PuRb<sub>2</sub>Cl<sub>6</sub> [P-3m1] by PET-OMat-S (machine-learned potential) -> elastic stiffness constant C<sub>11</sub> 20.46 GPa, elastic stiffness constant C<sub>12</sub> 6.76 GPa, elastic stiffness constant C<sub>13</sub> 3.57 GPa, elastic stiffness constant C<sub>33</sub> 14.68 GPa, elastic stiffness constant C<sub>44</sub> 0.00 GPa